crystal & case & functional & remark & electronic energy difference E(doublet) − E(quartet) [eV] \\
\hline
gaseous CoCp(SMe2)⁺ & quartet, cation of: (cyclopentadienyl)(dimethyl sulfide)cobalt & r2SCAN-D4//ωB97X-D3(BJ) & the doublet is spin-contaminated, so the true gap may differ much & 0.24 \\
gaseous NiCl2(tmeda)⁺ & quartet, cation of: dichloro(tetramethylethylenediamine)nickel & ωB97M-V//ωB97X-D3(BJ) & a ground state's spin is unsure & 0.12 \\